First-principles data

La4AlSi (space group R3m) / DFT (r2SCAN) / volume dependence of the magnetic moment, ∂ln m/∂ln V 16.5 / bulk modulus −V(∂P/∂V) 40.6 GPa
Ag3SrF12 (space group R-3c) / DFT (r2SCAN) / volume dependence of the magnetic moment, ∂ln m/∂ln V 0.06 / bulk modulus −V(∂P/∂V) 24.4 GPa
LiEu2Ge3 (space group Pnnm) / DFT (r2SCAN) / volume dependence of the magnetic moment, ∂ln m/∂ln V 0.05 / bulk modulus −V(∂P/∂V) 47.5 GPa
Mn2VSi6 (space group C222) / DFT (r2SCAN) / volume dependence of the magnetic moment, ∂ln m/∂ln V 4.53 / bulk modulus −V(∂P/∂V) 184 GPa
PtRhNiCr (space group Pmmm) / DFT (r2SCAN) / volume dependence of the magnetic moment, ∂ln m/∂ln V 1.36 / bulk modulus −V(∂P/∂V) 212 GPa
Ti3Hf2Sb2 (space group C2/m) / DFT (r2SCAN) / volume dependence of the magnetic moment, ∂ln m/∂ln V 3.40 / bulk modulus −V(∂P/∂V) 107 GPa
MnCrY2Si2C (space group Cm) / DFT (r2SCAN) / volume dependence of the magnetic moment, ∂ln m/∂ln V 1.80 / bulk modulus −V(∂P/∂V) 104 GPa
AlY3O (space group Cmcm) / DFT (r2SCAN) / volume dependence of the magnetic moment, ∂ln m/∂ln V 0.96 / bulk modulus −V(∂P/∂V) 81.1 GPa
IrNiCaSi2 (space group I-4m2) / DFT (r2SCAN) / volume dependence of the magnetic moment, ∂ln m/∂ln V 7.41 / bulk modulus −V(∂P/∂V) 124 GPa
Co3Er2Si5 (space group C2/c) / DFT (r2SCAN) (remark: 4f moments left out) / volume dependence of the magnetic moment, ∂ln m/∂ln V 5.32 / bulk modulus −V(∂P/∂V) 153 GPa
Sm-type holmium / DFT (r2SCAN) (remark: 4f moments left out) / volume dependence of the magnetic moment, ∂ln m/∂ln V 0.85 / bulk modulus −V(∂P/∂V) 42.8 GPa; vs expt.: Ho (P63/mmc): bulk modulus 40 GPa
Zr2(PO4)3 (space group R-3c) / DFT (r2SCAN) / volume dependence of the magnetic moment, ∂ln m/∂ln V 0.12 / bulk modulus −V(∂P/∂V) 75.2 GPa
TiNiGa (space group P-62m) / DFT (r2SCAN) / volume dependence of the magnetic moment, ∂ln m/∂ln V -1.18 / bulk modulus −V(∂P/∂V) 160 GPa
Ru2Ba6ON6 (space group R-3) / DFT (r2SCAN) / volume dependence of the magnetic moment, ∂ln m/∂ln V 0.32 / bulk modulus −V(∂P/∂V) 57.5 GPa
In2Sr8P (space group C2/m) / DFT (r2SCAN) / volume dependence of the magnetic moment, ∂ln m/∂ln V -0.34 / bulk modulus −V(∂P/∂V) 16.4 GPa
Fe2Y2Si2B (space group C2/m) / DFT (r2SCAN) / volume dependence of the magnetic moment, ∂ln m/∂ln V 4.57 / bulk modulus −V(∂P/∂V) 100 GPa